{"compound": "zinc-blende BP", "system": "Ti at an interstitial site, 300 K, defect conc. 1E20/cm3, q = +1, 3 unpaired e⁻, relaxation-time approx., excl. free-carrier scattering", "method": "PBEsol (partly with r2SCAN force constants) + T-matrix and Boltzmann transport", "remark": "the same calculation in r2SCAN missed its lab check on dopants that give free carriers; leaves out scattering by the defect's spin or reorientation", "50% accumulation frequency of the lattice thermal conductivity [THz]": 3.2, "MFP at the 50% point of the phonon thermal conductivity accumulation function [nm]": 890}
{"compound": "beta-Si3N4", "space_group": "P63/m", "system": "Mg on Si's site next to Si on N's site, on the N site with 3 Si neighbours at a mean 1.74 Å, net spin 0 μB at charge +3 and 1 μB at charge +2", "method": "DD-r2SCAN", "remark": "it has rearranged away from the named sites", "ΔQ (+3/+2) [amu^½ Å]": 5.42, "peak atomic displacement for the +3/+2 charge-state pair [Å]": 1.02}